Computed values

| Crystal | Space group | Case | Theory | Result |
|---|---|---|---|---|
| RhAs | Pnma | (100) surface, 8.4 Å film | PBEsol | N(E) within ~0.2 eV of EF 0.653 states/eV per atom |
| MnFe2PdNi2 | - | (110) film, about 7 Å thick (on the ordered crystal's own axes), with Co for the outermost Mn | HSEsol | N(E) within ~0.2 eV of EF 0.272 states/eV per atom; spin polarisation near the Fermi level -30.30 %; maximum local spin moment 3.775 μB |